3C-SiC in F-43m, Ru on C's site, neutral, 1e20 defects/cm³ | PBEsol (partly with r2SCAN force constants) + T-matrix and Boltzmann transport (remark: the same calculation in r2SCAN missed its lab check; from a small supercell, whose images affect the defect strongly) | average mass-only phonon-defect scattering rate at 2 THz 0.97 ns⁻¹ | average mass-only phonon-defect scattering rate at 3 THz 7.7 ns⁻¹ | average mass-only phonon-defect scattering rate at 4 THz 54 ns⁻¹ | average mass-only phonon-defect scattering rate at 6 THz 280 ns⁻¹ | average mass-only phonon-defect scattering rate at 8 THz 80 ns⁻¹ | average mass-only phonon-defect scattering rate at 12 THz 81 ns⁻¹
β-Si3N4 in P63/m, Ta on Si's site, charge +1, no free-carrier scattering, 1e20 defects/cm³ | PBEsol (partly with r2SCAN force constants) + T-matrix and Boltzmann transport (remark: the same calculation in r2SCAN missed its lab check on dopants that give free carriers; this method makes the pure crystal's conductivity far too high) | average mass-only phonon-defect scattering rate at 2 THz 8.1 ns⁻¹ | average mass-only phonon-defect scattering rate at 3 THz 99 ns⁻¹ | average mass-only phonon-defect scattering rate at 4 THz 400 ns⁻¹ | average mass-only phonon-defect scattering rate at 6 THz 130 ns⁻¹ | average mass-only phonon-defect scattering rate at 8 THz 79 ns⁻¹ | average mass-only phonon-defect scattering rate at 12 THz 66 ns⁻¹
ZnInGaO4 (zinc indium gallium oxide) in R3m, Sb substitutional on Zn, ordered model, q = +1, n_def = 1×10²⁰ cm⁻³, without phonon-carrier scattering | HSE06 (partly with r2SCAN force constants) + T-matrix and Boltzmann transport (remark: the same calculation in r2SCAN missed its lab check on dopants that give free carriers; the real, disordered material conducts heat much less well) | average mass-only phonon-defect scattering rate at 0.5 THz 0.0037 ns⁻¹ | average mass-only phonon-defect scattering rate at 1 THz 0.068 ns⁻¹ | average mass-only phonon-defect scattering rate at 1.5 THz 0.45 ns⁻¹ | average mass-only phonon-defect scattering rate at 2 THz 2.6 ns⁻¹ | average mass-only phonon-defect scattering rate at 3 THz 25 ns⁻¹ | average mass-only phonon-defect scattering rate at 4 THz 40 ns⁻¹
cubic GaP, Ta substitutional on Ga, neutral charge state, spin moment 2 μ_B, defect density 1×10²⁰ cm⁻³ | PBEsol (partly with r2SCAN force constants) + T-matrix and Boltzmann transport (remark: the same calculation in r2SCAN missed its lab check; leaves out scattering by the defect's spin or reorientation; from a small supercell, whose images affect the defect strongly) | average mass-only phonon-defect scattering rate at 0.5 THz 0.030 ns⁻¹ | average mass-only phonon-defect scattering rate at 1 THz 0.73 ns⁻¹ | average mass-only phonon-defect scattering rate at 1.5 THz 9.7 ns⁻¹ | average mass-only phonon-defect scattering rate at 2 THz 120 ns⁻¹ | average mass-only phonon-defect scattering rate at 3 THz 27 ns⁻¹